Ba2Mg6Sn3 in P-62m, No. 189; r2SCAN; permittivity at 633 nm (ε1) 12; permittivity at 633 nm (ε2) 22
InCrZrS3 in Cmcm, No. 63; r2SCAN (remark: metallic, and in good metals electrons carry most of the heat); bulk over shear modulus 1.61; longitudinal sound speed 4.11 km/s; transverse sound speed 2.40 km/s; mean sound speed 2.66 km/s; Debye temperature 286 K; minimum lattice thermal conductivity 0.65 W/(m K)
S in Fddd; r2SCAN+rVV10 shifted to the HSE06 gap; calculated onset above band gap 0.47 eV; onset of direct absorption at 10 per μm 3.19 eV; direct absorption at 589 nm 0.00 per μm; efficiency of an ideal solar cell 0.5 μm thick by direct absorption 5.5 %
SrAg3Sn in Cm, 119Sn Mössbauer spectrum; r2SCAN; isomer shift against CaSnO3 or SnO2 (Sn) 1.90 mm/s; quadrupole splitting (Sn) -0.60 mm/s; field gradient Vzz (Sn) 6.96 ×10²¹ V/m²; field gradient's asymmetry (Sn) 0.43
Sc5SnGe2 in I4/mcm, No. 140; r2SCAN; electrons per atom (filled shells, Sc 3d) 1.8; band centre from the Fermi level (filled shells, Sc 3d) -1.67 eV; electrons per atom (filled shells, Sn 5s) 1.4; band centre from the Fermi level (filled shells, Sn 5s) -7.84 eV; electrons per atom (filled shells, Sn 5p) 3.5; band centre from the Fermi level (filled shells, Sn 5p) -2.42 eV
Ag4Zn3Ga4 in Pmmm, No. 47; r2SCAN; unscreened plasma energy of free electrons 7.18 eV; least unscreened plasma energy over polarisations 5.85 eV; lowest plasmon 11.62 eV; plasmonic quality −ε1/ε2 at 633 nm 1.3; sunlight absorbed by an opaque piece 18 %; daylight through a 10 nm film 18 %
BaMg2N2 in I4/mmm; r2SCAN; electron mass (in the ab plane) 0.47 m_e; electron mass (along c) 7.7 m_e
ScMnCoP2 in I-4m2; r2SCAN; nearest neighbours (Co–P) 2.18 Å; nearest neighbours (Mn–P) 2.18 Å; nearest neighbours (Sc–P) 2.89 Å
SrZr4Se8 in R-3m; r2SCAN+rVV10; nearest neighbours (Zr–Se) 2.68 Å; nearest neighbours (Sr–Se) 3.01 Å
LaPdCuP2 in I-4m2; r2SCAN; interband ε2 (0.5 eV) 27; interband ε2 (0.75 eV) 18; interband ε2 (1 eV) 15; interband ε2 (1.25 eV) 23; interband ε2 (1.5 eV) 18; interband ε2 (2 eV) 14
Au5GaAl in Imma, No. 74; r2SCAN; states at the Fermi level per eV per atom of its element (Au 5d) 0.10; states at the Fermi level per eV per atom of its element (Ga 4s) 0.11; states at the Fermi level per eV per atom of its element (Ga 4p) 0.45; states at the Fermi level per eV per atom of its element (Al 3p) 0.37
Tl6BrCl5 in C2/m, No. 12; r2SCAN+rVV10; hole mass (at 3° from [10−1]) 0.45 m_e; hole mass (along b) 0.47 m_e; hole mass (at 3° from [101]) 0.49 m_e
MgCu2Zn10 in Fmmm, No. 69; r2SCAN; reflectance (450 nm) 75 %; reflectance (550 nm) 76 %; reflectance (633 nm) 77 %; reflectance (650 nm) 78 %
KBaFe2Br8 in P1, No. 1; r2SCAN+U+rVV10; formation energy -1.34 eV/atom
MgSc2HfS6 in R3; r2SCAN; hole mass (in the ab plane) 1.1 m_e; hole mass (along c) 0.48 m_e
RbPuI4 in C2/m; r2SCAN+rVV10; energy above hull 59 meV/atom; cohesive energy 3.21 eV/atom; density 4.95 g/cm³; formation energy with spin-orbit coupling -1.455 eV/atom